The reaction PH3 → PH2* + H* (opening one of the surface's Si-O bonds) on dried amorphous SiO2 with 1.4 × 10¹⁴ free OH/cm² and strained, exposed surface Si (1.45 nm² periodic slab model) was studied in rev-vdW-DF2//r2SCAN+rVV10 (remark: r2SCAN+rVV10 missed its lab check on barriers; one patch of a glass that a learned potential made; the slab has a lower form), where its ΔE‡ (from the adsorbed state) equals 1.01 eV and its ΔETS (vs. separated reactants) equals 0.40 eV.
The reaction Si3H8(g) → Si2H5* + SiH3* (dissociative adsorption; the two halves go to facing atoms of two dimer rows) at whichever two nearby dimer atoms give the lowest path (bare Si and bare Si) on clean Si(001)-(2×1) surface (2.36 nm² simulation cell) was studied in rev-vdW-DF2//r2SCAN+rVV10 (remark: r2SCAN+rVV10 missed its lab check on barriers; a lower path may exist; a state with two lone dangling bonds may have a lower, spin-polarized form; its electronic state is in doubt), where its transition-state energy relative to the adsorbed state equals 1.17 eV, its relative energy of the transition state (zero = separated reactants) equals 0.39 eV, its reverse activation barrier Ea(rev) equals 2.43 eV and its maximum uphill energy along the reaction pathway, from any state to any later one equals 1.17 eV.